Within HSE06-D3//r²SCAN+rVV10, CO2 adsorbed on Si(111), with one Cl on each top Si atom (coverage 0.87 per nm², intact) (remark: not checked against measurements) is found to have a ΔE_ads (negative means binding) of -0.13 eV.
Ni(tmeda)Cl2 adsorbed on Al/Ni-terminated NiAl(110) precovered with 21.9 Ni per nm² (1.64 nm² cell, tmeda: tetramethylethylenediamine) was studied in r²SCAN+rVV10//rev-vdW-DF2 (remark: the same calculation in rev-vdW-DF2 missed its lab check on clean surfaces; may include the slab's own magnetism; the program warned about an electronic state; an adsorbed state may be short-lived; may be bound too weakly, as this method favours another spin), where its binding energy to the surface (negative if bound) equals -2.43 eV and its change in adsorbate binding energy from the clean surface (positive = weakened, negative = strengthened) equals -0.99 eV.
Within HSE06-D3//r²SCAN+rVV10, Zr(NMe2)4 adsorbed on hydroxylated β-Ga2O3(010), with 5.8 terminal OH and 5.8 bridging OH per nm² (coverage 0.73 per nm², intact) (remark: not checked against measurements; at best metastable, as a reacted form is lower in r2SCAN+rVV10) is found to have a ΔE_ads (negative means binding) of -1.80 eV.
SiH3N(CH3)2 adsorbed on silicon-terminated PtSi(011) (lattice axes b < a < c) with a precoverage of 17.7 Pt per nm² (1.58 nm² cell) was studied in RPBE//rev-vdW-DF2 (remark: the same calculation in rev-vdW-DF2 missed its lab check on clean surfaces; an adsorbed state may be short-lived; it may split as it lands), where its binding energy to the surface (negative if bound) equals -0.12 eV and its change in adsorbate binding energy from the clean surface (positive = weakened, negative = strengthened) equals 0.19 eV.
SiH4 adsorbed on Si-terminated HfSi(210) (axes b < c < a) was studied in rev-vdW-DF2 (remark: this method missed its lab check), where its binding energy to the surface (negative if bound) equals -1.21 eV.
O3 adsorbed on the hydroxylated (1-102) surface of α-Al2O3 carrying 4.1 terminal and 4.1 bridging OH per nm² (coverage 0.82 per nm², intact) was studied in rev-vdW-DF2//r²SCAN+rVV10 (remark: not checked against measurements), where its ΔE_ads (negative means binding) equals -0.90 eV.
CH3C(CH2)CH3 adsorbed on η2-CuAl(001) terminated by Al and Cu (axes b < c < a) was studied in optB88-vdW//rev-vdW-DF2 (remark: the same calculation in rev-vdW-DF2 missed its lab check), where its binding energy to the surface (negative if bound) equals -1.26 eV and its formation energy relative to CH4(g) and H2(g) equals 2.01 eV.
CH3N(CH3)CH2CHCH2 adsorbed on the Al/Cu-terminated (101) surface of θ-CuAl2 was studied in r²SCAN+rVV10//rev-vdW-DF2 (remark: the same calculation in rev-vdW-DF2 missed its lab check), where its binding energy to the surface (negative if bound) equals -1.89 eV and its formation energy referenced to gas-phase CH4, NH3 and H2 equals 4.11 eV.
Zr(NMe2)4 adsorbed on hydroxylated monoclinic HfO2(001), with 7.6 bridging OH per nm² (coverage 0.95 per nm², intact) was studied in RPBE-D3//r²SCAN+rVV10 (remark: not checked against measurements; at best metastable, as a reacted form is lower in r2SCAN+rVV10), where its ΔE_ads (negative means binding) equals -1.70 eV.
HBr on Ge(100)-(2×1) bearing a SH–H pair on every dimer in the same-side (non-alternating) arrangement along the row (coverage 0.78 per nm², intact) was studied in rev-vdW-DF2//r²SCAN+rVV10 (remark: not checked against measurements), where its ΔE_ads (negative means binding) equals -0.33 eV.
Within RPBE//rev-vdW-DF2, SiH2I2 adsorbed on Ni-terminated δ-Ni2Si(100) (axes b < a < c) precovered with 2.9 CH2CHCH2 per nm² (1.05 nm² cell) (remark: the same calculation in rev-vdW-DF2 missed its lab check on clean surfaces; the layer rearranges into a higher form than its reference, and a lower one may exist; it may split as it lands) is found to have a binding energy to the surface (negative if bound) of -0.05 eV.
SiH2Cl2* on Si-terminated C54-TiSi2(111) with 4.4 preadsorbed CH3CH(CH3)O* per nm² (1.36 nm² cell) was studied in rev-vdW-DF2 (remark: this method missed its lab check on clean surfaces; the surface itself rearranges; the layer rearranges into a lower form than its reference; an adsorbed state may be short-lived; the search may have missed a lower arrangement of the layer), where its binding energy to the surface (negative if bound) equals -0.25 eV.
Within optB88-vdW//rev-vdW-DF2, Ir(CH2CHCH2)3 adsorbed on the Ir(111) surface precovered with 5.6 × 10^14 CO/cm² (1.61 nm² cell) (remark: the same calculation in rev-vdW-DF2 missed its lab check on clean surfaces) is found to have a binding energy to the surface (negative if bound) of -1.43 eV.
Si2H6 on Si-terminated NiSi2(111) with 15.6 Ni atoms per nm² preadsorbed (1.15 nm² cell) was studied in RPBE//rev-vdW-DF2 (remark: the same calculation in rev-vdW-DF2 missed its lab check on clean surfaces; the surface itself rearranges; an adsorbate has partly split), where its binding energy to the surface (negative if bound) equals -1.53 eV.
Within RPBE//rev-vdW-DF2, Si2H6 on Si-terminated NbSi2(10-12) with 9.1 Cl atoms per nm² preadsorbed (1.53 nm² cell) (remark: the same calculation in rev-vdW-DF2 missed its lab check on clean surfaces; the surface itself rearranges; the layer rearranges into a lower form than its reference; an adsorbed state may be short-lived; it may split as it lands; the layer has a lower arrangement that the search missed; the search may have missed a lower arrangement of the layer; may include a further rebuilding of the surface) is found to have a binding energy to the surface (negative if bound) of 0.22 eV.
HCOOH adsorbed on Mo(110) precovered with 1.1 PhMe per nm² (1.75 nm² cell) was studied in r²SCAN+rVV10//rev-vdW-DF2 (remark: the same calculation in rev-vdW-DF2 missed its lab check on clean surfaces), where its binding energy to the surface (negative if bound) equals -1.93 eV.